Calculated properties

Q: What does an optimally tuned hybrid (PBE-based) give for Li₂LaO₂(OH) (P2₁/m, No. 11)?
A: The tuned share of exact exchange at short range is 24.6 % and the spread of the Wannier function that it's tuned on is 1.57 Å².

Q: What does an optimally tuned hybrid (PBE-based) give for La₂BeO₄ (P2₁/c, No. 14)?
A: The tuned share of exact exchange at short range is 25.4 % and the spread of the Wannier function that it's tuned on is 1.46 Å².

Q: What does an optimally tuned hybrid (PBE-based) give for KSbBr₂Cl₂ (P2/c, No. 13)?
A: The tuned share of exact exchange at short range is 37.8 % and the spread of the Wannier function that it's tuned on is 1.73 Å².

Task: estimate the an optimally tuned hybrid (PBE-based) result for monoclinic lanthanum orthotantalate.
Answer: tuned share of exact exchange at short range 23.9 % and spread of the Wannier function that it's tuned on 1.17 Å²